Calculated properties

Compound	Space group	System	Method	Remark	Result
cubic Y2O3	Ia-3, no. 206	Cu-on-Y substitution, 6-fold O-coordinated Y site, mean distance 2.28 Å, total magnetic moment 2 μB for q = 0 and 1 μB for q = -1, metastable configuration for q = 0	r2SCAN meta-GGA	-	mass-weighted displacement ΔQ between the charge states (0/-1) 5.74 amu^½ Å; largest displacement of an atom between the charge states (0/-1) 0.59 Å
V_O near the a-La2O3/a-SiO2 interface	-	2.4 Å into the amorphous La2O3 from interface 1, total charge 0, reaction: the O vacancy + H2 → 2 H on its cations	RPBE	one path at one site in one model; the start was held apart, and is no minimum; a doubtful saddle; no saddle lies above both ends; a lower spin state wasn't relaxed; not checked against measurements	forward barrier 0.00 eV
Ga-Zn-O in the amorphous phase (Ga:Zn at. ratio 1:1)	-	O atom (bonded to 1 Ga and 2 Zn; 2.60 Å from the defect) at interstitial H (charge -1; as H on metal; nearest metals Zn at 1.6 Å, Zn at 2.0 Å, Zn at 3.2 Å, Ga at 3.2 Å and Zn at 3.5 Å)	LAK on r2SCAN geometries	such values missed their lab check; a learned potential made the glass; usually not the lowest form at this charge	quadrupole coupling C_Q of ¹⁷O 4.96 MHz
O migration toward the surface in the Mo/Si-terminated tetragonal MoSi2(110) slab	-	initial state: most stable site 2.15–4.3 Å deep, final state: most stable subsurface site down to 2.15 Å, moving atom: the most weakly adsorbed of 5 O per cell (9.3 nm⁻²), others remain adsorbed	r2SCAN+rVV10 on rescaled rev-vdW-DF2 geometries	not checked against measurements; the saddle leads to a state with a displaced host atom; not the effective barrier, as the route passes a lower minimum that would trap the atom	energy of the saddle point relative to the starting site (without zero-point energy) 0.38 eV
polar orthorhombic (Pca21) ZrO2 with Ce on 6.25% of the cation sites	-	clamped to the polar phase's (111) plane at +1% biaxial strain, in its own lowest orientation, one quasi-random Zr30Ce2O64 cell	r2SCAN meta-GGA	not checked against measurements	energy relative to the polar Pca21 film 0.0 meV per formula unit
m-phase HfO2 (P21/c) containing aluminum at 12.5% and tungsten at 6.25% of all cations	-	no applied stress, one SQS realization with cell contents Hf26Al4W2O64	DFT-LDA	not checked against measurements	energy relative to the polar Pca21 phase -66.7 meV per formula unit
the reaction Si2Cl6* → SiCl2SiCl3* + Cl* on Si-terminated IrSi(011) (axes b < a < c) precovered with 7.6 Cl per nm²	-	1.57 nm² cell	RPBE//rev-vdW-DF2	the layer rearranges into a higher form than its reference, and a lower one may exist	energy of the transition state relative to the gas-phase reactant 4.77 eV; energy of the transition state less that on the clean surface, both relative to the gas 3.26 eV
Ni(tmeda)Cl2 adsorbed on Ni/Si-terminated NiSi(111) precovered with 7.8 Ni per nm²	-	1.54 nm² cell, tmeda: tetramethylethylenediamine	rev-vdW-DF2	an adsorbed state may be short-lived; it may split as it lands	net Bader charge on the adsorbate -0.36 e; work function change on adsorption -1.07 eV; highest harmonic wavenumber of the adsorbate 3055 cm-1
sphalerite ZnSe	-	Li-on-Zn substitution, lowest formation energy configuration for each q	HSE06 hybrid DFT	not checked against measurements	relaxation volume (charge -1, Fermi level at the valence band top) -1.2 Å³; relaxation volume (charge -1, Fermi level at the conduction band bottom) -12.7 Å³; slope of the formation energy with tensile biaxial strain in the (001) plane (charge -1, Fermi level at the valence band top) 4 meV/%; slope of the formation energy with tensile strain under uniaxial stress along [110] (charge -1, Fermi level at the valence band top) 2 meV/%
interstitial H in amorphous In-Si-O with an In/Si atomic ratio of 14/1	-	charge state -1, H forms a hydroxyl on an O with two In neighbours (2.21, 2.31 Å), nearest other O 1.51 Å from H	r2SCAN meta-GGA	a learned potential made the glass; this method's wavenumbers just missed their lab check	harmonic O-H stretch wavenumber 2699 cm-1; O-H bond length 1.015 Å; Bader charge of H 0.61 e
amorphous indium gallium zinc oxide with an atomic ratio of In:Ga:Zn = 10:1:1	-	In atom (bonded to 5 O at 2.10 to 2.21 Å) (the higher in coupling of 2 such), melt-quench model no. 7, without defects	r2SCAN meta-GGA	such values missed their lab check, which had only other elements; a learned potential made the glass	quadrupole coupling C_Q of ¹¹⁵In 269 MHz; field-gradient asymmetry η 0.33
AlOs	Pm-3m, no. 221	interstitial P atom, P absorbed from P2 gas into its preferred site, coordinated to 2 Al and 4 Os	r2SCAN+rVV10 on rescaled r2SCAN geometries	not checked against measurements	solution energy (without zero-point energy) 2.60 eV; solution energy (with zero-point energy from r2SCAN) 2.67 eV
ZrHfO4	Pc, no. 7	W–N complex (W_Hf–N_O), ordered alloy, ground-state structure in each charge state	HSE06 hybrid DFT	the supercell may bias an open shell's anisotropy; its two charges lie on unlike sites or axes; not checked against measurements	transition level above the valence band top at a hydrostatic volume change of -1.5% (0/-1) 4.055 eV; transition level above the valence band top at a hydrostatic volume change of +1.5% (0/-1) 4.129 eV; transition level above the valence band top at -2% biaxial strain in the (001) plane (0/-1) 4.001 eV; transition level above the valence band top at +2% biaxial strain in the (001) plane (0/-1) 4.239 eV; transition level above the valence band top at -1% strain under uniaxial stress along [100] (0/-1) 3.993 eV; transition level above the valence band top at +1% strain under uniaxial stress along [100] (0/-1) 4.177 eV
amorphous indium gallium zinc oxide with an atomic ratio of In:Ga:Zn = 1:3:6	-	Zn atom (bonded to 5 O; to 4 O without the defect; 2.64 Å from the defect) at interstitial H (charge -1; as a hydroxyl; nearest metals Zn at 2.3 Å, Zn at 2.4 Å, Ga at 2.6 Å, Zn at 2.6 Å and In at 3.0 Å)	HSE06 on r2SCAN geometries	such values missed their lab check; a learned potential made the glass; metals trap two of the electrons, and in HSE06 such forms are almost never as stable as charge +1; includes a lasting rearrangement of the glass	quadrupole coupling C_Q of ⁶⁷Zn 32.6 MHz
Mo_Si at the CoSi2(111) (Si-terminated)/TaN(0001) (WC-type, Ta-terminated) coincidence interface	-	one solute per 0.86 nm² of interface, lattice-matched at 7:12 surface cells with a 10.9° twist, mismatch strain of -2.2% and -2.2% taken up by TaN	DFT (PBEsol)	the same calculation in r2SCAN missed its lab check; an idealized interface, with no sites tried inside the TaN; may depend strongly on the coverage; the conductor would break within itself first	Rice-Wang change in the work of separation per solute atom (negative if embrittling) (solute on the CoSi2 fracture surface) 0.27 eV
Hf(NH2)(HF)F3* formation from Hf(NH3)F4* on Hf/N-terminated HfN(100)	-	-	harmonic transition-state theory on r2SCAN+rVV10//rev-vdW-DF2	the same calculation in rev-vdW-DF2 missed its lab check on barriers	log10 of the forward rate constant in s⁻¹ (200 °C) -3.9; log10 of the forward rate constant in s⁻¹ (300 °C) -1.1; log10 of the forward rate constant in s⁻¹ (400 °C) 1.0; log10 of the backward rate constant in s⁻¹ (300 °C) 11.9